rev-vdW-DF2 gives SiHCl3 adsorbed on Si-terminated NbSi2(10-12) precovered with 16.3 F per nm² (1.53 nm² cell) (remark: the surface itself rearranges; the layer has a lower arrangement that the search missed; may include a further rebuilding of the surface) a length of the longest Cl-Si bond within the adsorbed species of 2.05 Å and an intra-adsorbate Si–H bond length of 1.48 Å.
r2SCAN+rVV10 gives Mg/V co-doped zinc-blende AlN (8.33% Mg and 4.17% V, as fractions of cation sites) (unstressed, disorder represented by a single Al42Mg4V2N48 quasirandom cell) (remark: the same calculation in HSE06 missed its lab check) a calculated bandgap energy (counting any defect levels) of 0.8 eV.
DFT-r2SCAN predicts that a Zn atom (bonded to 4 O; 3.40 Å from the defect) at an O vacancy (charge 0; the missing O was bonded to 4 Zn; nearest metals Zn at 1.6 Å, Zn at 1.7 Å, Zn at 1.8 Å, Zn at 2.5 Å and In at 3.0 Å) in indium zinc oxide (amorphous, 1 In per 5 Zn) (remark: such values missed their lab check; a learned potential made the glass; it may ionize in a larger cell) has a nuclear quadrupole coupling constant C_Q of ⁶⁷Zn of 19.0 MHz and a η (EFG) of 0.64.
HSE06 on r2SCAN geometries predicts that a Zn atom (bonded to 4 O; 2.69 Å from the defect) at interstitial H (charge +1; as a hydroxyl; nearest metals Ga at 2.5 Å, Zn at 2.6 Å, Zn at 2.7 Å, Ga at 2.8 Å and Zn at 3.0 Å) in gallium zinc oxide (amorphous, 1 Ga per 2 Zn) (remark: such values missed their lab check; a learned potential made the glass; includes a lasting rearrangement of the glass) has a nuclear quadrupole coupling constant C_Q of ⁶⁷Zn of 19.0 MHz.
r2SCAN+rVV10 gives the band of the wag of SiH2 bonded to C and Si (mixed with the umbrella of SiH3 bonded to Si; one mode per cell) at the reacting site after the step Si2H6(g) → Si2H5* + H* (at the two atoms of one dimer (bare Si and bare C)) on clean Si(001)-(2×1) surface (2.4 nm² surface cell) (remark: the product may have lower forms) a harm. freq. of 744 cm-1.
r2SCAN on HSE06 geometries predicts that the As_N–Fe_Ga center in wurtzite gallium nitride (charge -1, spin 2, about C1 symmetry, nucleus: Ga with 4 N at 1.91 to 1.96 Å, 3.15 Å from the atom with the most spin, mean of 2 alike) has a nuclear quadrupole coupling constant (NQCC) of gallium-69 of -12.5 MHz and a local spin population from Voronoi analysis of 0.009 electrons.
DFT-HSE06 gives an O-vacancy complex with 2 N in place of 2 neighboring O, near the interface between amorphous HfO2 and the amorphous SiO2 beneath it (0.3 Å deep in a-HfO2, measured from interface 1) (remark: one site in one model; involves a charge at which two N have bonded as N2 or its anion; the defect moves or rebonds away from this site) a total spin magnetization in charge state +4 of 2 μB and a Hirshfeld spin moment of the N atom carrying the most spin, charge state +4 of 1.24 μB.
ωB97X-D3(BJ) predicts that the product adduct in the gas-phase ligand-exchange reaction of ReCl5 with SiH2Cl2 to give ReHCl4 and SiHCl3 (triplet state) has an entropy difference ΔS vs. free reactants (298 K, 1 bar) of -151.4 J/(mol K), an overall charge on the first reactant's atoms by Hirshfeld (stockholder) partitioning of -0.12 e and an α minus β electron population on the first reactant's atoms of 2.01.
rev-vdW-DF2 gives Co(N,N,N',N'-tetramethylethylenediamine)Cl2* + H* → Co(N,N,N',N'-tetramethylethylenediamine)Cl* + HCl* on Co(0001) (tmeda: tetramethylethylenediamine) (remark: this method puts whole depositions too far uphill; a bond is so stretched that an adsorbate may be little more than its pieces; a pose with a barely broken bond is lower) a reaction energy for separately adsorbed reactants and products of 1.76 eV.
harmonic transition-state theory on RPBE//rev-vdW-DF2 predicts that the reaction Rh(EtCp)(chd)* + O* → Rh(cyclo[C(CHCH3)CHCHCHCH])(chd)* + OH* on Rh(100) (chd: 1,3-cyclohexadiene) (remark: a bond is so stretched that an adsorbate may be little more than its pieces; an adsorbate's ring lies on the surface, and has nearly left its metal) has a log10 of the reverse rate constant in s⁻¹ at 300 °C, per site at unit coverages of -9.6.
ωB97M-V/C-PCM//B3LYP-D4 predicts that the aqueous cleavage of the Si-Si bond of SiH2F-SiH3 (a cluster model of silicon) by F⁻ with NH4⁺ (3 further explicit waters, etchant at 1 mol/L, its parts already together, an alternative to the lowest path found, associative path) (remark: this method missed its lab check; rough, as a constrained structure stands in for a saddle) has a Gibbs free energy barrier at 25 °C (largest rise from the reactants or any preceding minimum) of 60.4 kJ/mol.
B3LYP-D4/C-PCM gives the aqueous cleavage of the Ge-Si bond of GeH2(OH)-SiH3 (a cluster model of SiGe) by NH2O⁻ (3 further explicit waters, etchant at 1 mol/L, associative path) (remark: this method missed its lab check; ωB97M-V's barriers for Ge and SiGe are far above those from measured etch rates) a ΔG at 25 °C from the lower to the upper of the two points defining the ωB97M-V barrier of 89.7 kJ/mol.
r2SCAN on HSE06 geometries gives B on Al's site next to Ca on Al's site in wurtzite AlN [P63mc] (charge 0, spin 1/2, about Cs symmetry, nucleus: N with 1 B at 1.44 Å, 2 Al at 1.89 Å and 1 Ca at 2.25 Å, 3.36 Å from the atom with the most spin) (remark: in a test radical the isotropic part was over 25% off the all-electron value) a ¹⁴N Fermi contact hyperfine constant of 1.92 MHz and an axial part b of the ¹⁴N hyperfine interaction (A∥ = a_iso + 2b) of 1.67 MHz.
r2SCAN on HSE06 geometries gives Ga on Sn's site next to N on O's site in rutile SnO2 [P42/mnm] (charge -1, spin 1/2, about C2v symmetry, nucleus: O with 3 Sn at 2.04 to 2.09 Å, 2.71 Å from the atom with the most spin) (remark: in a test radical the isotropic part was over 25% off the all-electron value) a ¹⁷O isotropic hyperfine coupling constant of 6.72 MHz and a ¹⁷O dipolar hyperfine coupling T (A∥ = a_iso + 2T) of -1.32 MHz.
harmonic transition-state theory on RPBE//rev-vdW-DF2 predicts that the Ru(acac)2(CO)2* → Ru(acac)(CO)2* + acac* step on Ru(10-15) with 4.1 CH3 per 100 Å² preadsorbed (1.69 nm² cell, acac: acetylacetonate) (remark: DFT didn't follow the whole path; may be too fast, as any rise to the separated fragments isn't counted; the reactant is unbound in this method, so this means little) has a log₁₀ of the forward rate constant k_f (s⁻¹) at 200 °C of -1.0, a log₁₀ of the forward rate constant k_f (s⁻¹) at 300 °C of 1.3 and a log₁₀ of the forward rate constant k_f (s⁻¹) at 400 °C of 2.9.
binary-encounter-Bethe (BEB) theory on G0W0 levels//ωB97X-D3(BJ) gives gaseous WOCl4(C2H4) (name: tetrachloro(ethylene)oxotungsten) (remark: not checked against measurements) a maximum of the total ionization cross section σ_ion(E) for electron collisions of 24.9 Å² and an electron energy E_max at peak ionization cross section of 72 eV.
rev-vdW-DF2//r2SCAN+rVV10 predicts that the reaction GaCl(g) + H* → GaHCl* (insertion in a surface bond) at a surface In atom on InN(0001) with adsorbed H (H on 3 of every 4 surface atoms, 1.30 nm² slab cell) (remark: not checked against measurements) has a transition-state energy relative to the adsorbed state of 1.32 eV, a transition state energy with respect to the isolated reactants of -0.25 eV and a reverse barrier of 1.29 eV.
ωB97X-D3(BJ) gives gaseous In(CH3CH2O)Cl2 an electric dipole magnitude of 1.97 D.
DFT-HSE06 gives Sc on Al's site in α-Al2O3 [R-3c] (charge -1, spin 1/2, about C1 symmetry, nucleus: Al with 6 O at 1.84 to 2.00 Å, 2.85 Å from the atom with the most spin) a ²⁷Al quadrupolar coupling constant of 2.43 MHz, a quadrupole asymmetry parameter of 0.59, a local spin population from Voronoi analysis of 0.002 electrons, an atomic s spin population ρ_s (PAW sphere) of 0.001 electrons and a d-orbital spin population in the atom's PAW sphere of 0.001 electrons.
DD-RSH-CAM gives the point defect Li_Al in rhombohedral LAO (remark: r2SCAN misplaces the host's 4f levels; the host's gap may be too wide) an ε(0/2+) − E_v of 1.28 eV, an E_c − ε(0/2+) of 5.13 eV, an ε(2-/0) − E_v of 1.51 eV and an E_c − ε(2-/0) of 4.91 eV.
DFT-r2SCAN predicts that B on Si's site in TaSi2 [P6222] (remark: not checked against measurements) has a defect formation energy relative to the lowest-energy B site at the Si-rich limit where a native defect becomes spontaneous of 1.48 eV.
DFT-r2SCAN predicts that polar o-Hf0.5Zr0.5O2 with 12.5% of the cations replaced by Y and 3.12% of the O sites left vacant as compensation (polar-phase (001) in-plane lattice, ε_∥ = -2%, this phase in its lowest-energy epitaxial orientation, single quasirandom Hf14Zr14Y4O62 supercell) (remark: not checked against measurements) has a shortest pseudocubic lattice parameter of 4.988 Å, a middle pseudocubic lattice parameter of 5.167 Å and a longest pseudocubic lattice constant of 5.311 Å.
HSE06 on r2SCAN geometries gives an O atom (bonded to 1 In and 3 Ga; to 1 In and 2 Ga without the defect; 3.67 Å from the defect) at an O vacancy holding one H (charge -1; as H on metal; the missing O was bonded to 1 In, 2 Ga and 1 Zn; nearest metals Ga at 1.6 Å, Ga at 1.8 Å, Zn at 2.5 Å, In at 2.8 Å and Ga at 3.3 Å) in amorphous phase of In-Ga-Zn-O with 2:3:1 cation stoichiometry (remark: such values missed their lab check; a learned potential made the glass; metals trap two of the electrons, and in HSE06 such forms are almost never as stable as charge +1) a nuclear quadrupole coupling constant C_Q of ¹⁷O of -1.72 MHz.
DD-PBE0 on HSE06 geometries predicts that the point defect Fe_i in zinc-blende gallium arsenide [F-43m, no. 216] (charge +2, spin 2, about C3v symmetry, nucleus: As with 4 Ga at 2.43 to 2.46 Å, 4.7 Å from the atom with the most spin, mean of 3 alike) (remark: the isotropic part lacks core polarization) has an A_iso(⁷⁵As) of 2.61 MHz and an axial hyperfine interaction parameter b for ⁷⁵As (where A∥ = a + 2b) of 0.82 MHz.